## InSCl (R3m)
HSE06+D3 results
calculated bandgap energy: 3.20 eV